Relaxed structures from a DFT study of an In vacancy near the interface of Al2O3 on cation-terminated In0.5Ga0.5As(001)

They can include metastable forms and reference structures, such as a clean host or a free molecule. Learned potentials proposed many of the starting structures, and made any amorphous part.

A periodic cell (Al58As48Ga28H2In27O98, charge +1), relaxed in r2SCAN:
261
Lattice="11.849 0 0 0 11.7451 0 0.4268 0.5867 31.418" pbc="T T T"
In 6.574 5.627 0.026
In 0.517 0.116 0.053
Ga 9.148 3.115 0.115
O 7.919 10.579 0.148
Ga 2.714 3.328 0.214
In 11.486 6.609 0.291
In 6.201 0.054 0.5
Ga 2.996 9.192 0.892
Ga 9.019 9.265 0.866
As 4.45 4.744 1.531
As 7.759 1.778 1.736
As 10.318 4.692 1.686
As 1.768 1.668 1.8
As 7.589 7.462 1.788
As 1.601 7.516 1.874
As 10.605 10.775 1.887
As 4.522 10.615 2.105
In 0.162 3.215 3.102
In 6.017 3.273 3.074
Ga 3.193 6.128 3.176
Ga 9.14 0.308 3.328
Ga 8.953 6.065 3.262
Ga 3.086 0.408 3.4
In 6.164 8.987 3.409
In 0.108 9.144 3.365
As 1.789 4.644 4.591
As 4.582 1.794 4.728
As 7.622 4.591 4.718
As 10.371 7.543 4.7
As 10.541 1.772 4.821
As 4.376 7.645 4.752
As 7.877 10.484 4.836
As 1.669 10.694 4.856
In 6.106 0.181 6.147
Ga 3.116 3.225 6.089
In 0.2 6.1 6.083
Ga 9.059 3.221 6.242
In 6.021 6.124 6.154
As 0.091 0.239 6.308
Ga 3.011 9.098 6.266
Ga 9.292 8.996 6.422
As 1.655 1.746 7.492
As 7.616 1.746 7.639
As 4.366 4.705 7.623
As 10.356 4.758 7.632
As 7.604 7.608 7.637
As 4.418 10.575 7.638
As 1.579 7.668 7.655
In 11.378 9.218 8.519
In 11.897 3.213 9.04
Ga 2.935 0.223 9.065
In 5.948 3.231 9.104
Ga 2.984 6.183 9.079
Ga 8.931 6.167 9.134
In 5.974 9.062 9.081
Ga 8.694 0.574 9.451
As 1.385 10.463 10.283
As 4.317 1.734 10.505
As 1.63 4.7 10.518
As 10.32 7.686 10.487
As 7.564 4.697 10.566
As 4.369 7.595 10.551
As 7.559 10.524 10.592
As 10.367 1.804 10.656
Ga 2.844 9.067 11.83
In 5.947 0.332 12.031
Ga 2.988 3.238 11.974
In 11.894 6.199 12.001
Ga 8.96 9.037 12.039
In 11.943 11.937 12.038
Ga 8.933 3.299 12.07
In 5.989 6.167 12.079
As 4.271 10.501 13.277
As 1.608 1.822 13.443
As 7.575 1.823 13.479
As 4.365 4.66 13.47
As 10.336 4.715 13.533
As 1.614 7.668 13.501
As 10.281 10.505 13.494
As 7.607 7.614 13.562
Ga 3.03 0.294 14.726
In 5.912 9.173 14.845
Ga 8.95 0.309 14.885
Ga 3.01 6.146 14.905
In 5.924 3.213 15.015
In 11.898 3.241 15.079
Ga 8.98 6.106 15.073
In 11.773 9.005 15.059
As 1.58 10.718 16.192
As 4.471 1.465 16.318
As 4.465 7.582 16.349
As 7.411 10.775 16.28
As 10.341 1.603 16.474
As 7.612 4.562 16.517
As 1.746 4.724 16.468
As 10.357 7.458 16.682
Ga 2.882 9.077 17.395
Ga 8.73 9.134 17.481
Ga 3.063 2.921 17.619
In 6.387 6.471 17.786
In 0.41 0.506 18.008
Ga 8.86 2.834 17.998
O 1.518 8.021 18.142
In 6.081 0.402 18.287
In 0.502 6.2 18.317
O 7.359 8.185 18.38
O 1.614 2.14 18.57
O 7.856 1.499 18.919
O 4.341 3.341 18.925
H 9.63 3.731 19.002
O 2.824 10.035 19.076
O 8.755 10.181 19.103
O 3.384 6.033 19.499
O 4.34 0.713 19.59
Al 1.37 8.998 19.588
O 5.743 10.269 19.672
O 0.749 4.632 19.762
Al 4.593 4.844 19.776
O 6.082 5.843 19.778
Al 7.234 9.31 19.763
O 11.521 9.35 19.837
O 11.671 11.778 19.936
Al 1.173 2.962 20.07
Al 10.206 10.649 20.118
Al 4.053 10.797 20.141
O 11.815 6.966 20.462
Al 4.399 2.253 20.574
Al 8.04 1.478 20.747
O 11.49 2.509 20.82
O 6.302 2.209 20.893
O 2.294 8.326 20.942
Al 3.128 6.819 20.991
O 9.602 0.494 21.112
O 2.627 2.934 21.082
Al 0.491 5.521 21.249
O 7.222 8.217 21.194
Al 11.033 8.349 21.334
O 4.781 4.031 21.363
Al 6.229 6.717 21.353
O 9.608 9.542 21.397
O 8.598 3.1 21.498
Al 11.455 0.85 21.628
O 3.22 10.621 21.793
Al 10.327 3.292 21.949
Al 6.743 3.692 21.905
O 7.375 11.93 21.924
O 2.157 5.665 21.987
O 4.583 6.932 21.981
O 4.336 1.199 22.168
O 10.996 4.915 22.236
O 1.282 0.925 22.384
Al 3.104 4.083 22.433
O 6.964 5.443 22.352
O 9.933 7.398 22.473
Al 8.526 8.557 22.495
O 0.37 9.053 22.52
Al 2.189 9.248 22.469
Al 6.016 1.091 22.616
Al 9.011 11.497 22.81
Al 2.906 12.105 22.819
O 10.896 11.441 23.023
O 11.045 2.321 23.253
O 6.554 2.701 23.358
Al 10.322 6.037 23.495
O 1.644 3.747 23.608
O 2.918 8.099 23.636
O 4.2 4.751 23.692
O 8.59 9.965 23.672
Al 1.078 2.06 23.79
Al 3.848 6.56 23.799
O 7.644 7.687 23.837
Al 11.841 10.225 23.816
O 8.87 1.169 23.959
Al 7.316 5.985 24.041
O 1.828 10.331 24.068
O 8.993 5.173 24.241
O 6.204 0.466 24.387
O 2.837 1.283 24.359
O 11.798 6.361 24.445
Al 7.364 1.786 24.608
Al 1.227 5.105 24.733
O 5.321 6.803 24.736
Al 10.351 1.675 24.903
Al 8.219 8.938 25.102
Al 2.444 8.981 25.102
O 12.13 1.445 25.235
Al 5.078 4.655 25.242
O 11.063 9.553 25.241
O 6.841 4.783 25.251
O 2.678 5.935 25.258
O 6.399 9.544 25.404
O 9.515 7.558 25.56
Al 8.576 4.139 25.716
Al 11.449 7.767 25.711
O 10.276 3.352 25.792
Al 3.738 1.457 25.881
Al 5.441 8.153 25.895
Al 6.119 11.225 25.864
O 4.668 3.026 25.97
O 7.866 2.517 26.082
O 1.29 8.315 26.227
O 3.773 8.749 26.223
O 9.792 0.493 26.283
O 1.077 4.301 26.317
O 4.616 11.803 26.553
O 8.637 9.693 26.705
Al 10.33 10.499 26.705
Al 0.785 1.042 26.84
O 4.58 5.358 26.917
Al 2.665 5.101 27.023
O 2.439 1.483 27.126
Al 11.461 3.659 27.096
Al 9.42 6.644 27.064
O 11.184 6.566 27.063
O 6.611 7.473 27.095
O 12.141 11.168 27.069
O 6.99 12.042 27.227
O 8.767 5.032 27.266
Al 8.503 1.267 27.374
Al 2.648 8.093 27.608
Al 4.906 3.659 27.74
O 11.602 2.063 27.881
O 1.967 6.448 27.992
Al 7.675 8.831 28.045
Al 5.643 6.328 28.138
O 3.149 3.804 28.214
O 10.866 9.443 28.225
O 4.211 7.563 28.431
Al 5.462 12.101 28.374
O 4.962 2.089 28.481
O 6.317 4.608 28.49
Al 12.156 6.202 28.456
O 8.907 7.452 28.48
O 6.108 9.714 28.471
O 8.862 2.654 28.553
Al 0.408 10.407 28.624
Al 8.062 4.206 28.733
O 11.79 4.491 28.696
O 2.005 9.52 28.716
Al 3.129 1.947 28.754
O 9.275 12.036 28.834
Al 10.593 1.408 29.23
O 3.756 11.896 29.159
Al 10.035 8.464 29.472
Al 5.242 8.563 29.451
O 8.482 9.488 29.539
O 11.483 7.173 29.701
O 11.797 11.765 29.731
O 6.231 7.108 29.762
Al 3.073 10.468 29.786
Al 8.109 11.146 29.8
O 1.78 2.137 29.934
O 6.558 12.031 29.87
Al 0.684 3.536 30.021
O 8.369 4.721 30.463
O 10.944 2.666 30.583
O 4.236 9.382 30.617
H 4.206 3.314 30.669
O 1.528 4.656 31.078
O 10.498 8.795 31.202
O 2.216 10.797 31.289

A periodic cell (Al58As48Ga28H2In27O98, charge -1), relaxed in r2SCAN:
261
Lattice="11.849 0 0 0 11.7451 0 0.4268 0.5867 31.418" pbc="T T T"
In 6.566 5.638 0.043
In 0.539 0.093 0.111
Ga 9.13 3.09 0.096
O 7.927 10.566 0.166
Ga 2.734 3.323 0.253
In 11.463 6.595 0.308
In 6.196 0.036 0.521
Ga 2.991 9.161 0.903
Ga 9.011 9.241 0.901
As 4.45 4.737 1.544
As 7.75 1.772 1.729
As 10.314 4.641 1.663
As 1.776 1.671 1.834
As 7.577 7.439 1.808
As 1.596 7.488 1.871
As 10.61 10.748 1.903
As 4.507 10.592 2.099
In 6.008 3.257 3.104
In 0.151 3.203 3.156
Ga 3.174 6.102 3.21
Ga 9.125 0.287 3.331
Ga 8.957 6.005 3.253
Ga 3.092 0.38 3.429
In 6.134 8.969 3.431
In 0.108 9.107 3.394
As 1.769 4.648 4.641
As 7.623 4.558 4.737
As 10.364 7.465 4.657
As 10.52 1.739 4.838
As 4.582 1.773 4.758
As 4.36 7.613 4.773
As 7.843 10.469 4.801
As 1.693 10.65 4.864
Ga 3.102 3.206 6.121
In 6.16 0.206 6.201
In 6.003 6.086 6.185
In 0.211 6.157 6.167
As 0.095 0.19 6.298
Ga 9.022 3.16 6.296
Ga 9.312 8.975 6.337
Ga 2.993 9.051 6.336
As 1.634 1.712 7.515
As 10.353 4.736 7.632
As 7.59 7.609 7.596
As 4.438 10.568 7.644
As 7.75 1.618 7.747
As 4.369 4.659 7.657
As 1.452 7.809 7.769
In 10.885 9.78 8.508
Ga 2.945 6.239 9.027
Ga 2.94 0.191 9.094
In 6.032 3.165 9.085
In 11.875 3.188 9.081
Ga 8.944 6.2 9.104
In 6.016 9.075 9.108
Ga 9.229 11.894 9.25
As 1.377 10.437 10.288
As 10.326 7.786 10.402
As 4.325 1.75 10.496
As 1.63 4.725 10.495
As 7.579 4.716 10.546
As 4.363 7.607 10.535
As 7.572 10.566 10.6
As 10.341 1.808 10.688
Ga 2.863 9.106 11.819
In 11.88 6.267 11.925
In 11.975 0.233 12.008
In 5.967 0.336 11.996
Ga 2.99 3.261 11.951
Ga 8.955 3.317 12.045
In 5.986 6.178 12.041
Ga 8.912 9.032 11.997
As 4.289 10.526 13.284
As 1.631 1.842 13.451
As 7.584 1.838 13.462
As 4.372 4.675 13.46
As 10.342 4.767 13.504
As 1.622 7.68 13.48
As 10.278 10.514 13.451
As 7.601 7.608 13.563
Ga 3.037 0.301 14.722
Ga 8.962 0.314 14.848
In 5.921 9.184 14.826
Ga 3.005 6.157 14.882
In 5.936 3.218 14.984
In 11.901 3.277 15.032
In 11.766 9.021 15.009
Ga 8.981 6.117 15.056
As 1.572 10.722 16.184
As 4.477 1.485 16.315
As 4.464 7.597 16.337
As 7.426 10.78 16.271
As 10.34 1.635 16.444
As 7.612 4.567 16.511
As 1.747 4.733 16.461
As 10.36 7.476 16.668
Ga 2.874 9.082 17.381
Ga 8.731 9.137 17.471
Ga 3.062 2.933 17.606
In 6.379 6.477 17.766
In 0.395 0.529 17.969
Ga 8.86 2.851 17.978
O 1.526 8.014 18.152
In 6.086 0.412 18.25
In 0.473 6.207 18.282
O 7.364 8.18 18.38
O 1.619 2.142 18.571
O 7.861 1.509 18.916
O 4.338 3.341 18.931
H 9.632 3.724 19.006
O 2.825 10.037 19.079
O 8.755 10.176 19.11
O 3.396 6.033 19.504
O 4.353 0.711 19.596
Al 1.378 8.999 19.585
O 5.738 10.253 19.682
O 0.746 4.638 19.756
Al 4.604 4.846 19.772
O 6.092 5.842 19.778
Al 7.231 9.307 19.754
O 11.532 9.355 19.851
O 11.668 11.783 19.913
Al 1.175 2.971 20.06
Al 10.21 10.646 20.106
Al 4.059 10.795 20.132
O 11.81 6.972 20.471
Al 4.401 2.257 20.562
Al 8.045 1.483 20.733
O 11.501 2.509 20.832
O 6.307 2.214 20.895
O 2.297 8.328 20.947
Al 3.13 6.82 20.989
O 9.609 0.498 21.107
O 2.626 2.937 21.081
Al 0.49 5.525 21.24
O 7.229 8.216 21.195
Al 6.232 6.717 21.347
Al 11.04 8.353 21.339
O 4.783 4.034 21.364
O 9.617 9.552 21.405
O 8.604 3.101 21.503
Al 11.467 0.836 21.597
O 3.223 10.627 21.797
Al 6.749 3.696 21.903
O 7.383 11.935 21.917
Al 10.333 3.29 21.954
O 2.157 5.666 21.987
O 4.586 6.933 21.982
O 4.34 1.213 22.169
O 10.996 4.918 22.234
O 1.283 0.928 22.381
Al 3.106 4.084 22.427
O 6.965 5.447 22.356
O 9.935 7.402 22.479
Al 8.529 8.559 22.493
O 0.376 9.049 22.53
Al 2.194 9.252 22.471
Al 6.021 1.097 22.602
Al 9.024 11.493 22.794
Al 2.911 12.116 22.812
O 10.911 11.442 23.008
O 11.047 2.345 23.278
O 6.561 2.702 23.355
Al 10.318 6.035 23.494
O 1.648 3.745 23.608
O 2.922 8.1 23.636
O 4.2 4.749 23.694
O 8.595 9.968 23.669
Al 1.065 2.062 23.785
Al 3.851 6.56 23.798
O 7.652 7.69 23.839
Al 11.845 10.227 23.817
O 8.887 1.156 23.952
Al 7.304 5.992 24.047
O 1.828 10.328 24.076
O 8.989 5.177 24.248
O 6.214 0.462 24.377
O 2.837 1.279 24.36
O 11.793 6.357 24.449
Al 7.38 1.776 24.589
Al 1.223 5.101 24.731
O 5.329 6.815 24.723
Al 10.349 1.681 24.917
Al 8.224 8.941 25.099
Al 2.442 8.975 25.103
O 12.131 1.435 25.235
Al 5.075 4.635 25.242
O 11.063 9.556 25.241
O 6.834 4.783 25.251
O 2.671 5.938 25.251
O 6.402 9.547 25.397
O 9.52 7.563 25.566
Al 8.572 4.141 25.726
Al 11.445 7.764 25.717
O 10.279 3.356 25.814
Al 3.741 1.447 25.882
Al 5.444 8.158 25.89
Al 6.131 11.23 25.862
O 4.667 3.015 25.969
O 7.876 2.513 26.053
O 1.287 8.311 26.228
O 3.772 8.741 26.221
O 9.792 0.496 26.295
O 1.079 4.291 26.314
O 4.623 11.795 26.544
O 8.637 9.699 26.699
Al 10.33 10.501 26.706
Al 0.794 1.03 26.836
O 4.569 5.354 26.901
Al 2.662 5.093 27.021
O 2.446 1.471 27.128
Al 11.47 3.648 27.111
Al 9.416 6.648 27.07
O 11.182 6.556 27.069
O 6.607 7.473 27.087
O 12.149 11.158 27.07
O 7 12.042 27.228
O 8.741 5.05 27.266
Al 8.503 1.289 27.392
Al 2.652 8.081 27.608
Al 4.897 3.654 27.744
O 11.605 2.042 27.879
O 1.963 6.44 27.987
Al 7.669 8.845 28.042
Al 5.634 6.332 28.136
O 3.144 3.794 28.21
O 10.868 9.436 28.217
O 4.209 7.552 28.429
O 6.088 9.712 28.448
Al 5.477 12.088 28.384
O 4.963 2.078 28.474
O 8.748 2.675 28.534
O 6.283 4.622 28.494
Al 12.154 6.194 28.467
O 8.901 7.465 28.479
Al 0.429 10.375 28.616
Al 8.023 4.23 28.74
O 11.802 4.478 28.704
O 2.023 9.504 28.709
Al 3.132 1.932 28.764
O 9.306 12.067 28.86
O 3.766 11.882 29.157
Al 10.697 1.328 29.264
Al 5.242 8.559 29.447
Al 10.03 8.468 29.476
O 8.484 9.515 29.515
O 11.486 7.178 29.7
O 11.851 11.714 29.744
O 6.24 7.114 29.753
Al 3.081 10.459 29.794
Al 8.138 11.169 29.825
O 1.77 2.107 29.924
O 6.572 12.021 29.874
Al 0.696 3.518 30.039
O 8.36 4.737 30.457
O 10.953 2.632 30.565
O 4.24 9.369 30.614
H 4.181 3.267 30.679
O 1.55 4.639 31.074
O 10.475 8.783 31.202
O 2.221 10.774 31.29

A periodic cell (Al58As48Ga28H2In27O98, net moment 1 μB), relaxed in r2SCAN:
261
Lattice="11.849 0 0 0 11.7451 0 0.4268 0.5867 31.418" pbc="T T T"
In 6.564 5.642 0.03
In 0.52 0.101 0.096
Ga 9.122 3.114 0.097
O 7.923 10.596 0.158
Ga 2.708 3.308 0.253
In 11.453 6.623 0.304
In 6.176 0.057 0.499
Ga 2.984 9.175 0.901
Ga 9.017 9.28 0.888
As 4.431 4.743 1.522
As 7.725 1.789 1.707
As 10.299 4.682 1.665
As 1.733 1.669 1.847
As 7.578 7.472 1.782
As 1.581 7.507 1.879
As 10.597 10.784 1.924
As 4.498 10.612 2.099
In 5.991 3.268 3.071
In 0.072 3.18 3.157
Ga 3.159 6.098 3.182
Ga 8.939 6.055 3.245
Ga 9.112 0.359 3.332
Ga 3.06 0.381 3.43
In 6.143 8.988 3.406
In 0.104 9.137 3.397
As 1.758 4.613 4.598
As 4.567 1.783 4.734
As 7.581 4.609 4.704
As 10.351 7.519 4.691
As 4.381 7.605 4.736
As 7.85 10.491 4.802
As 10.462 1.764 4.857
As 1.717 10.608 4.907
Ga 3.088 3.195 6.105
In 0.194 6.101 6.091
In 6.104 0.174 6.152
Ga 9.027 3.241 6.194
In 6.005 6.113 6.162
Ga 3.055 9.035 6.269
Ga 9.279 9.015 6.394
As 0.163 11.818 6.423
As 1.678 1.675 7.536
As 7.617 1.751 7.634
As 4.348 4.687 7.629
As 10.351 4.74 7.621
As 7.607 7.596 7.622
As 4.432 10.554 7.647
As 1.576 7.671 7.668
In 11.437 9.402 8.404
In 11.904 3.187 9.016
Ga 2.98 0.208 9.105
In 5.966 3.24 9.103
Ga 2.98 6.178 9.084
Ga 8.972 6.193 9.119
In 5.997 9.048 9.078
Ga 8.719 0.568 9.427
As 1.441 10.444 10.325
As 10.38 7.758 10.414
As 4.352 1.742 10.527
As 1.625 4.688 10.514
As 7.598 4.71 10.554
As 4.383 7.59 10.555
As 7.577 10.525 10.586
As 10.383 1.795 10.657
Ga 2.884 9.072 11.854
In 5.982 0.333 12.032
Ga 2.999 3.242 11.972
In 11.896 6.236 11.956
Ga 8.998 9.036 12.005
In 11.973 11.933 12.033
Ga 8.957 3.305 12.059
In 6.012 6.165 12.065
As 4.31 10.505 13.295
As 1.627 1.823 13.45
As 7.603 1.829 13.481
As 4.383 4.664 13.468
As 10.36 4.734 13.515
As 7.635 7.618 13.547
As 1.633 7.661 13.501
As 10.298 10.507 13.489
Ga 3.05 0.292 14.727
In 5.947 9.17 14.843
Ga 8.972 0.311 14.88
Ga 3.024 6.144 14.901
In 5.94 3.214 15.004
In 11.791 9.003 15.045
In 11.913 3.255 15.062
Ga 8.996 6.109 15.057
As 1.593 10.716 16.192
As 4.483 1.474 16.321
As 4.481 7.585 16.347
As 7.433 10.778 16.283
As 10.355 1.617 16.468
As 7.627 4.566 16.511
As 1.758 4.727 16.47
As 10.37 7.461 16.678
Ga 2.893 9.075 17.393
Ga 8.743 9.133 17.48
Ga 3.068 2.925 17.617
In 6.397 6.47 17.781
In 0.414 0.511 17.997
Ga 8.868 2.841 17.992
O 1.529 8.019 18.146
In 6.088 0.406 18.276
In 0.5 6.202 18.307
O 7.371 8.182 18.382
O 1.621 2.14 18.574
O 7.861 1.506 18.918
O 4.343 3.343 18.93
H 9.636 3.729 19.007
O 2.831 10.035 19.079
O 8.76 10.181 19.106
O 3.384 6.033 19.503
O 4.348 0.714 19.594
Al 1.377 9.001 19.586
O 5.746 10.265 19.674
O 0.746 4.633 19.761
Al 4.595 4.848 19.777
O 6.084 5.845 19.779
Al 7.238 9.31 19.759
O 11.528 9.352 19.84
O 11.674 11.781 19.93
Al 1.174 2.965 20.068
Al 10.211 10.65 20.116
Al 4.06 10.798 20.141
O 11.812 6.967 20.465
Al 4.401 2.257 20.571
Al 8.042 1.483 20.742
O 11.494 2.51 20.826
O 6.303 2.215 20.892
O 2.293 8.329 20.945
Al 3.125 6.82 20.993
O 9.604 0.496 21.109
O 2.626 2.936 21.084
Al 0.487 5.522 21.248
O 7.224 8.218 21.193
Al 11.036 8.35 21.335
O 4.78 4.034 21.366
Al 6.228 6.72 21.353
O 9.613 9.544 21.398
O 8.6 3.103 21.501
Al 11.459 0.846 21.62
O 3.221 10.625 21.797
Al 6.743 3.696 21.906
O 7.377 11.935 21.919
Al 10.328 3.292 21.953
O 2.153 5.666 21.988
O 4.581 6.933 21.981
O 4.337 1.206 22.169
O 10.992 4.917 22.238
O 1.282 0.928 22.385
Al 3.101 4.085 22.434
O 6.96 5.447 22.355
O 9.932 7.4 22.474
Al 8.527 8.558 22.493
O 0.37 9.051 22.524
Al 2.189 9.251 22.471
Al 6.017 1.093 22.612
Al 9.016 11.497 22.803
Al 2.907 12.112 22.818
O 10.901 11.44 23.014
O 11.044 2.329 23.264
O 6.555 2.701 23.356
Al 10.312 6.037 23.498
O 1.641 3.748 23.61
O 2.916 8.1 23.636
O 4.195 4.751 23.697
O 8.591 9.968 23.667
Al 1.07 2.061 23.792
Al 3.844 6.56 23.805
O 7.645 7.691 23.835
Al 11.839 10.225 23.817
O 8.876 1.165 23.954
Al 7.297 5.994 24.048
O 1.824 10.33 24.071
O 8.981 5.179 24.245
O 6.207 0.464 24.381
O 2.834 1.282 24.362
O 11.788 6.36 24.45
Al 7.37 1.781 24.599
Al 1.218 5.105 24.736
O 5.324 6.815 24.726
Al 10.345 1.682 24.914
Al 8.215 8.943 25.099
Al 2.437 8.978 25.103
O 12.126 1.443 25.238
Al 5.069 4.638 25.246
O 11.057 9.557 25.242
O 6.828 4.784 25.251
O 2.666 5.94 25.254
O 6.394 9.548 25.395
O 9.511 7.564 25.563
Al 8.567 4.144 25.722
Al 11.439 7.768 25.717
O 10.273 3.36 25.803
Al 3.733 1.451 25.887
Al 5.436 8.16 25.891
Al 6.121 11.229 25.863
O 4.661 3.018 25.973
O 7.867 2.518 26.063
O 1.28 8.315 26.227
O 3.765 8.745 26.222
O 9.785 0.499 26.289
O 1.072 4.296 26.318
O 4.613 11.796 26.547
O 8.627 9.701 26.699
Al 10.321 10.505 26.706
Al 0.783 1.039 26.842
O 4.563 5.356 26.907
Al 2.655 5.098 27.028
O 2.435 1.478 27.131
Al 11.458 3.658 27.108
O 11.174 6.564 27.069
Al 9.408 6.653 27.069
O 6.599 7.475 27.089
O 12.137 11.167 27.074
O 6.989 12.047 27.225
O 8.742 5.05 27.264
Al 8.495 1.287 27.387
Al 2.64 8.088 27.609
Al 4.891 3.656 27.747
O 11.593 2.055 27.882
O 1.953 6.446 27.992
Al 7.659 8.846 28.041
Al 5.627 6.334 28.136
O 3.138 3.8 28.219
O 10.855 9.445 28.219
O 4.198 7.556 28.43
O 6.077 9.717 28.446
Al 5.46 12.089 28.376
O 4.953 2.08 28.477
O 8.778 2.673 28.541
O 6.285 4.62 28.493
Al 12.142 6.202 28.468
O 8.892 7.469 28.479
Al 0.41 10.391 28.623
Al 8.027 4.227 28.734
O 11.789 4.487 28.704
O 2.004 9.511 28.713
Al 3.122 1.938 28.767
O 9.287 12.061 28.848
O 3.751 11.887 29.158
Al 10.652 1.359 29.256
Al 5.23 8.565 29.445
Al 10.019 8.477 29.474
O 8.465 9.512 29.525
O 11.468 7.184 29.702
O 11.818 11.736 29.745
O 6.228 7.12 29.753
Al 3.066 10.463 29.793
Al 8.122 11.169 29.817
O 1.759 2.114 29.929
O 6.555 12.019 29.866
Al 0.68 3.525 30.035
O 8.354 4.747 30.451
O 10.935 2.651 30.573
O 4.228 9.375 30.616
H 4.168 3.237 30.702
O 1.533 4.637 31.083
O 10.483 8.819 31.196
O 2.208 10.782 31.292
